Ge, F_i defect, -1 charge state, lattice parameters fixed at experimental values by DFT-r2SCAN → Bader charge of Ge (mean over 4 atoms 2.4 Å from the defect's centre) 0.18 e, Bader charge of Ge (mean over 3 atoms 2.8 Å from the defect's centre) 0.05 e, Bader charge of Ge (mean over 3 atoms 2.9 Å from the defect's centre) 0.05 e, Bader charge of Ge (mean over 5 atoms 4.7 Å from the defect's centre) -0.01 e, Bader charge of Ge (one atom 4.8 Å from the defect's centre) -0.04 e, Bader charge of Ge (mean over 3 atoms 4.9 Å from the defect's centre) -0.04 e